DFT results

r2SCAN+U shifted to the HSE06 gap predicts that Y2NiPdO6 (space group C2/m) has a refractive index along the b axis at 589 nm of 2.59, a refractive index n at 4° from [100] (λ = 589 nm) of 2.61 and a refractive index (589 nm, nearly ⊥ ab plane) of 2.69.
r2SCAN+U shifted to the HSE06 gap predicts that monoclinic CsMo3O9 (space group C2/m) has a refractive index along the b axis at 589 nm of 1.39, a refractive index n at 22° from [100] (λ = 589 nm) of 2.25 and a RI at 589 nm (26° from the c axis) of 2.92.
r2SCAN+rVV10 shifted to the HSE06 gap gives orthorhombic Ca2GeSe4 (space group Ama2) a refractive index at 589 nm for light polarized along a of 2.62, a refractive index along the b axis at 589 nm of 2.60 and a nc(589 nm) of 2.69.
r2SCAN shifted to the HSE06 gap gives rhombohedral NaTl2AlF6 (space group R-3m) an ordinary refractive index at 589 nm of 1.72 and a nc(589 nm) of 1.70.
r2SCAN shifted to the HSE06 gap predicts that monoclinic Ca3Sm2UP6 (space group C2/m) has a refractive index (589 nm, nearly ⊥ ab plane) of 3.52, a refractive index along the b axis at 589 nm of 4.06 and a refractive index n at 8° from [100] (λ = 589 nm) of 4.38.
r2SCAN shifted to the HSE06 gap + SOC gives Bi3Se4Br (space group C2/m) a refractive index n at 53° from [100] (λ = 589 nm) of 4.17, a RI at 589 nm (28° from the c axis) of 4.91 and a refractive index along the b axis at 589 nm of 5.05.
r2SCAN+rVV10 shifted to the HSE06 gap predicts that CsK3Ag2P2 (space group Pm) has a RI at 589 nm (35° from the c axis) of 2.62, a refractive index n at 50° from [100] (λ = 589 nm) of 3.16 and a refractive index along the b axis at 589 nm of 3.68.
r2SCAN+rVV10 shifted to the HSE06 gap predicts that C13H5Cl4N2S (space group P-1) has a refractive index at 589 nm for light polarized along a of 1.64, a refractive index at 589 nm normal to the ac plane of 2.31 and a RI at 589 nm (6° from the c axis) of 2.56.